| Formula | Symmetry | Functional | Result |
|---|---|---|---|
| Y2NiRuGa4 | Amm2 | r2SCAN meta-GGA | stiffness matrix element C11 139 GPa; stiffness matrix element C12 113 GPa; stiffness matrix element C13 58.1 GPa; stiffness matrix element C22 175 GPa; stiffness matrix element C23 76.7 GPa; stiffness matrix element C33 121 GPa |
| C3H9Br3P2 | P21/c | r²SCAN+rVV10 | stiffness matrix element C11 26.1 GPa; stiffness matrix element C12 5.2 GPa; stiffness matrix element C13 5.0 GPa; stiffness matrix element C22 25.3 GPa; stiffness matrix element C23 4.7 GPa; stiffness matrix element C33 24.4 GPa |
| Co7Sb2O12 | C2 | r²SCAN+U | stiffness matrix element C11 234 GPa; stiffness matrix element C12 121 GPa; stiffness matrix element C13 105 GPa; stiffness matrix element C22 253 GPa; stiffness matrix element C23 105 GPa; stiffness matrix element C33 270 GPa |
| CaMoO4 | I41/amd | r2SCAN meta-GGA | stiffness matrix element C11 151 GPa; stiffness matrix element C12 34.0 GPa; stiffness matrix element C13 46.9 GPa; stiffness matrix element C33 159 GPa; stiffness matrix element C44 25.8 GPa; stiffness matrix element C66 10.7 GPa |
| Sr3Au11 | Immm | r2SCAN meta-GGA | stiffness matrix element C44 22.2 GPa; stiffness matrix element C55 25.9 GPa; stiffness matrix element C66 21.4 GPa |
| BaAuSbSe3 | P21/m | r²SCAN+rVV10 | stiffness matrix element C44 20.7 GPa; stiffness matrix element C55 14.6 GPa; stiffness matrix element C66 40.2 GPa; stiffness matrix element C15 -7.5 GPa; stiffness matrix element C25 0.0 GPa; stiffness matrix element C35 -0.8 GPa |
| EuRh2Ge2 | I4/mmm | r2SCAN meta-GGA | stiffness matrix element C11 202 GPa; stiffness matrix element C12 85.3 GPa; stiffness matrix element C13 66.6 GPa; stiffness matrix element C33 143 GPa; stiffness matrix element C44 67.9 GPa; stiffness matrix element C66 93.0 GPa |
| PbCd2Cl6 | P-31m | r²SCAN+rVV10 | stiffness matrix element C11 60.3 GPa; stiffness matrix element C12 36.8 GPa; stiffness matrix element C13 32.4 GPa; stiffness matrix element C33 44.3 GPa; stiffness matrix element C44 16.5 GPa; stiffness matrix element C15 6.3 GPa |